First-principles data

NiKSb (space group Cmcm, No. 63) was studied in r2SCAN, where its magnetic moment per atom equals 0.00 μB/atom.
Within r²SCAN+rVV10, TiAlSe3 (space group Cmc21, No. 36) (remark: the magnetic order is undecided) is found to have a magnetic moment per atom of 0.12 μB/atom.
Within r²SCAN+rVV10, TaFe3Se5 (space group P3m1, No. 156) is found to have a magnetic moment per atom of 0.08 μB/atom.
Within r2SCAN, FeMnB (space group Ima2, No. 46) is found to have a magnetic moment per atom of 1.61 μB/atom.
Within r2SCAN, Co3Fe2 (space group R-3m, No. 166) is found to have a magnetic moment per atom of 2.27 μB/atom.
Within r2SCAN, TiNi3Na2O6 (space group C2/m, No. 12) is found to have a magnetic moment per atom of 0.00 μB/atom.
Within revTPSS, Fe3Al2 (space group I41/amd) (remark: the magnetic order is undecided) is found to have a magnetic moment per atom of 1.00 μB/atom.
Ni10O11H2 (space group P-3m1, No. 164) was studied in r²SCAN+U+rVV10, where its magnetic moment per atom equals 0.00 μB/atom.
TiMn3N3 (space group P4/mmm, No. 123) was studied in r2SCAN (remark: the magnetic order is undecided), where its magnetic moment per atom equals 0.00 μB/atom.
Within r²SCAN+rVV10, Sr4Sb2Te (space group I-42d, No. 122) is found to have a magnetic moment per atom of 0.00 μB/atom.
Within r2SCAN, La5CoGa2 (space group Pbam) is found to have a magnetic moment per atom of 0.00 μB/atom.
BaWF8 (space group P-1) was studied in r2SCAN, where its magnetic moment per atom equals 0.00 μB/atom.
Within r2SCAN, Re2WCN (space group R3m, No. 160) is found to have a magnetic moment per atom of 0.00 μB/atom.
Within r²SCAN+rVV10, MoCs10As14O3SI2 (space group P1, No. 1) is found to have a magnetic moment per atom of 0.00 μB/atom.
Zr3B4 (space group Immm, No. 71) was studied in r2SCAN (remark: the magnetic order is undecided), where its magnetic moment per atom equals 0.03 μB/atom.
Within r²SCAN+rVV10, NbInF8 (space group Pbcn, No. 60) is found to have a magnetic moment per atom of 0.00 μB/atom.
Co4Ni4Pd (space group I4/mmm) was studied in r2SCAN, where its magnetic moment per atom equals 1.17 μB/atom.
KAsN2 (space group I-42d, No. 122) was studied in r2SCAN, where its magnetic moment per atom equals 0.00 μB/atom.
Within r2SCAN, HfAl2N3 (space group P42/mmc, No. 131) is found to have a magnetic moment per atom of 0.00 μB/atom.
Within r2SCAN, PdMnGe2 (space group P31m, No. 157) (remark: the magnetic order is undecided) is found to have a magnetic moment per atom of 0.93 μB/atom.
Within r²SCAN+rVV10, InGaS (space group P31m) is found to have a magnetic moment per atom of 0.00 μB/atom.
Within r2SCAN, Ta7Si (space group Pmmm, No. 47) is found to have a magnetic moment per atom of 0.00 μB/atom.
B2O3 (space group Cc) was studied in r²SCAN+rVV10, where its magnetic moment per atom equals 0.00 μB/atom.
InAg2Ge (space group P21/m, No. 11) was studied in r2SCAN, where its magnetic moment per atom equals 0.00 μB/atom.
InAlNbTe5 (space group P2) was studied in r²SCAN+rVV10 (remark: the magnetic order is undecided), where its magnetic moment per atom equals 0.12 μB/atom.
Within PBEsol, MnLiC (space group P4/nmm, No. 129) (remark: the magnetic order is undecided) is found to have a magnetic moment per atom of 0.26 μB/atom.
CoNdAsO (space group P4/nmm, No. 129) was studied in r2SCAN (remark: 4f moments left out; the magnetic order is undecided), where its magnetic moment per atom equals 0.14 μB/atom.
Within r²SCAN+rVV10, Nb2MgN4 (space group Ima2, No. 46) is found to have a magnetic moment per atom of 0.00 μB/atom.
Within r2SCAN, NiGe4 (space group P3121, No. 152) is found to have a magnetic moment per atom of 0.00 μB/atom.
Within PBEsol, TmTe2 (space group P4/nmm, No. 129) (remark: 4f moments left out) is found to have a magnetic moment per atom of 0.00 μB/atom.
GeSb2Se5 (space group P21/m) was studied in r²SCAN+rVV10, where its magnetic moment per atom equals 0.00 μB/atom.
Within r²SCAN+U+rVV10, TiGeO3 (space group R-3, No. 148) is found to have a magnetic moment per atom of 0.00 μB/atom.